Calculated properties

HSE06 gives NaAlS2 (I-42d, no. 122) a calculated band-gap energy of 4.80 eV.
HSE06 predicts that NaInF4 (P21/c) has a calculated band-gap energy of 6.70 eV.